{"formula": "(100) monoclinic CaIrO4 surface", "sg": "P21", "case": "outermost layer O, subsurface O and CaIr", "xc": "DFT-r2SCAN", "surface energy [J/m^2]": 1.2}
{"formula": "Yb2Ge", "sg": "Pnma", "case": "(001) surface, ending in Yb over Ge", "xc": "DFT-r2SCAN", "surface energy [J/m^2]": 0.9}
{"formula": "(103) tetragonal ScSn2 surface", "sg": "I41/amd", "case": "outermost layer Sn, subsurface Sn, Sn and Sc", "xc": "DFT-r2SCAN", "surface energy [J/m^2]": 0.9}
{"formula": "ZrCuSn2", "sg": "P4/nmm", "case": "(101) surface, ending in Sn over CuSn", "xc": "DFT-r2SCAN", "surface energy [J/m^2]": 1.2}
{"formula": "(001) orthorhombic YNiSn surface", "sg": "Pnma", "case": "outermost layer Y, subsurface NiSn", "xc": "DFT-r2SCAN", "surface energy [J/m^2]": 1.6}
{"formula": "(100) cubic Co2TiGe surface", "sg": "Fm-3m", "case": "outermost layer a half layer of Co, subsurface TiGe", "xc": "DFT-r2SCAN", "surface energy [J/m^2]": 2.7}
{"formula": "(201) monoclinic Zn2HfO4 surface", "sg": "C2/m", "case": "outermost layer a half layer of O, subsurface a half layer of Hf, a half layer of O and Zn", "xc": "DFT-r2SCAN", "surface energy [J/m^2]": 1.2}
{"formula": "Ti4GeC3", "sg": "P63/mmc", "case": "(10-10) surface, ending in Ge (out of Ti2GeC2) over 2 Ti (out of Ti4C2), 2 C (out of Ti2GeC2), Ti2Ge (out of Ti2GeC2), Ti2C2 (out of Ti4C2), Ti2C2 (out of Ti2GeC2) and Ti2GeC2", "xc": "DFT-r2SCAN", "surface energy [J/m^2]": 2.0}
{"formula": "(10-11) hexagonal SiO2 surface", "sg": "P6222", "case": "outermost layer O, subsurface Si", "lab value": "SiO2 (quartz, P3121): surface energy = 0.5 J/m² ((10-11) face, 77 K)", "xc": "DFT-r2SCAN", "surface energy [J/m^2]": 1.2}
{"formula": "monoclinic Ag2VO2(PO4)", "sg": "C2/m", "case": "(100)-oriented surface, outermost layer O, subsurface O", "xc": "DFT-r2SCAN", "surface energy [J/m^2]": 0.4}
{"formula": "(100) tetragonal UPS surface", "sg": "P4/nmm", "case": "outermost layer a half layer of UPS, subsurface UPS", "xc": "DFT-r2SCAN", "surface energy [J/m^2]": 1.2}
{"formula": "(101) alpha-ZnP2 surface", "case": "outermost layer ZnP, subsurface P", "xc": "DFT-r2SCAN", "surface energy [J/m^2]": 1.0}